According to ωB97M-V without VV10//ωB97X-D3(BJ), gaseous ScMe3 (name: trimethylscandium) (remark: not checked against measurements) has an orientationally averaged static electronic polarizability of 11.9 Å3.
According to ωB97M-V without VV10//ωB97X-D3(BJ), gaseous InEt (name: ethylindium) (remark: not checked against measurements) has an orientationally averaged static electronic polarizability of 11.7 Å3.
According to ωB97M-V without VV10//ωB97X-D3(BJ), gaseous PbH3 (name: lead trihydride) (remark: not checked against measurements) has an orientationally averaged static electronic polarizability of 7.62 Å3.
According to ωB97M-V without VV10//ωB97X-D3(BJ), gaseous Sn(OH)3 (name: trihydroxotin) (remark: not checked against measurements) has an orientationally averaged static electronic polarizability of 8.16 Å3.
According to ωB97M-V without VV10//ωB97X-D3(BJ), gaseous IrCp(py) (name: (cyclopentadienyl)(pyridine)iridium) (remark: not checked against measurements) has an orientationally averaged static electronic polarizability of 21.3 Å3.
At the ωB97M-V without VV10//ωB97X-D3(BJ) level, gaseous IrCl(CO)2 (name: dicarbonylchloroiridium) (remark: not checked against measurements) shows an orientationally averaged static electronic polarizability of 12.0 Å3.
At the ωB97M-V without VV10//ωB97X-D3(BJ) level, gaseous SnH2(NH3) (name: amminedihydridotin) (remark: not checked against measurements) shows an orientationally averaged static electronic polarizability of 9.84 Å3.
According to ωB97M-V without VV10//ωB97X-D3(BJ), gaseous SnF4(C2H4) (name: (ethylene)tetrafluorotin) (remark: not checked against measurements) has an orientationally averaged static electronic polarizability of 9.02 Å3.